Simulation summary

| formula | theory | remark | bond dissociation enthalpy (BDE) at 298 K [kJ mol⁻¹] |
|---|---|---|---|
| gas-phase reaction Hf(OMe)3(OEt) → Hf(OMe)3 + OEt | CCSD(T)//PBE0-D3(BJ) | not checked against measurements | 498.4 |